DFT results

Crystal, Symmetry, Theory, Compression modulus [GPa]
SrMgTiPt2, I-4m2, PET-OMat-S (machine-learned potential), 84
CdLaCuGa2, I-4m2, MACE-MPA-0 (machine-learned potential), 68